Simulation summary

Formula, Symmetry, System, Method, Remark, Calculated band gap Eg [eV]
Mn2Sn, P4/nmm, -, MS-B86bl, -, 0.0
ordered PbSe1.5S0.5, Pm, -, GGA-PBEsol, -, 0.5
In3PSb2, P3m1, -, HISS+SOC, doubtful: so small a gap may close between the k-points, 0.0
SnSi3, P-3m1, +4.5% uniaxial strain along [0001], vdW-DF-C09, -, 0.0
ordered Ge0.75Sn0.25O2, Pmmm, -, DD-RSH-CAM, -, 4.7
InGa7Se6S2, P3m1, at 0.5 GPa, mTASK, -, 2.3
Ga5P3Sb2, I-4m2, on the lattice of In5P3Sb2, HSEsol, -, 0.0
Ag2ZnSiO4, Pc, -1% uniaxial strain along [001], HSE, -, 2.2
Ti3Ir2Ga3, P-62m, -, LDA (VWN), -, 0.0
In4Sn2TeS, I-4, -, WC, -, 0.0
SrAu5Zn, I-4m2, -, HSE12s+SOC, -, 0.0
Na2TaBiO6, R3, -, HSE, -, 2.8